Calculated properties

* rock-salt CsF (Fm-3m): DFT-LDA static εr 8.2; vs lab value: static permittivity = 8.08 (290 K)
* LiAlO2 (P3m1): GGA-PBE static εr 7.8
* ordered CdS0.5Se0.5 (No. 156): GGA-PBE (remark: doubtful) static εr 11.0
* SnCl4 (No. 13): PBE+D3(BJ) static εr 7.7
* CsHClF (No. 46), (010) plane strained biaxially by -0.5%: GGA-PBEsol static εr 6.5
* fluorite CdF2, (111) plane strained biaxially by +1.6%: GGA-PBE static εr 9.6; vs lab value: unstrained CdF2 (fluorite, Fm-3m): static permittivity = 8.49 (298 K)
* ordered Mg0.5Zn0.5O (No. 156): GGA-PBEsol static εr 7.7
* Ba2H3NO6 (No. 189), uniaxial [0001] strain of +2%, laterally clamped: GGA-PBEsol static εr 10.3
* LuLaO3 (No. 194): GGA-PBEsol static εr 18.6; vs lab value: LuLaO3 (perovskite, Pnma): static permittivity = 22 (single crystal)
* cubic Li2S: AM05 static εr 7.6
* Sc3GaO6 (No. 148), under 6 GPa pressure: GGA-PBE static εr 17.1
* wurtzite BeTe, under uniaxial strain of +1.5% in the [11-20] direction: GGA-PBEsol static εr 8.4
* Mg2TiO4 (Fd-3m), on the lattice of Mg2SiO4: GGA-PBEsol static εr 8.2; vs lab value: unstrained Mg2TiO4 (Fd-3m): static permittivity = 16 (ceramic)
* ordered Ge0.5Si0.5O2 (No. 65), uniaxial [100] strain of +2%, laterally clamped: GGA-PBEsol static εr 13.0
* CrMgO4 (No. 141): GGA-PBEsol static εr 22.7
* SrH2 (No. 225): GGA-PBEsol static εr 9.3
* BiAlS3 (R3c), at 1 GPa: GGA-PBEsol static εr 30.2
* ordered WS0.5Se1.5 (No. 31): PBE+D3(BJ) static εr 12.9
* cubic GaN, (001) plane strained biaxially by +2.4%: GGA-PBEsol static εr 11.0; vs lab value: unstrained GaN (zincblende, F-43m): static permittivity = 9.3
* rhombohedral ScCuO2: GGA-PBEsol static εr 13.5
* wurtzite AlSb, (0001) plane strained biaxially by +0.8%: GGA-PBEsol (remark: doubtful) static εr 13.2; vs lab value: unstrained AlSb (F-43m): static permittivity = 11 (300 K)
* orthorhombic TiBaO3, (001) plane strained biaxially by -2.4%: GGA-PBEsol static εr 46.1; vs lab value: unstrained TiBaO3 (orthorhombic, Amm2): static permittivity = 800 (213 to 268 K, approximate, below 1e8 Hz)
* InScO3 (C2/m): GGA-PBEsol static εr 18.5
* ZnCdLi2P2 (No. 160), (0001) plane strained biaxially by -2%: GGA-PBEsol (remark: doubtful) static εr 16.1
* BC2N (No. 25): PBE+D3 static εr 6.9
* cubic ZrBaO3 (No. 221), under uniaxial strain of +2.4% in the [111] direction: DFT-LDA (remark: doubtful) static εr 61.2; vs lab value: unstrained ZrBaO3 (cubic perovskite, Pm-3m): static permittivity = 43
* GaAlN2 (P3m1): r²SCAN static εr 8.9
* w-BN (No. 186), uniaxial [0001] strain of +3%, laterally clamped: PBE+D3(BJ) static εr 7.1; vs lab value: unstrained BN (phase not stated): static permittivity = 4 (ceramic, at 1 MHz)
* ScInGaN3 (P3m1): GGA-PBEsol static εr 47.0
* SnTiBa2O6 (No. 99): GGA-PBEsol static εr 27.0
* Mg3CdO4 (Pm-3m), +2% biaxial strain in the (110) plane: GGA-PBEsol static εr 22.4
* cubic SrCl2, Pbcn starting configuration: GGA-PBEsol static εr 7.8; vs lab value: static permittivity = 9.19 (298 K)